Computed values

[HSE06] InGaZnO4 (P2/m, monoclinic), F_O–F_i, Ga and Zn ordered in rows, charge +1, spin 1/2, on the O site with 2 Ga and 2 Zn at a mean 1.99 Å, about C1 symmetry, nucleus: In with 6 O at 2.16 to 2.23 Å, 5.15 Å from the atom with the most spin (remark: the isotropic part lacks core polarization): isotropic ¹¹⁵In hyperfine coupling a = -8.83 MHz, axial ¹¹⁵In hyperfine coupling b (A∥ = a + 2b) = -0.19 MHz
[rev-vdW-DF2//r2SCAN+rVV10] α-cristobalite SiO2(101) with 4.9 single silanols per nm², reaction O-Zr(C5H5)(NMe2)2* + O3 → O-Zr(C5H5)(NMe2)(NMeCH2-OOOH)* (oxidant's insertion; following O-H* + ZrCp(NMe2)3 → O-Zr(C5H5)(NMe2)2* + HNMe2; the grafted Zr is bonded to one O of the surface), 1.63 nm² cell (remark: not checked against measurements; a lower path may exist; one determinant describes ozone poorly): transition-state energy (relative to the separated reactants) = -0.43 eV, reverse barrier = 1.50 eV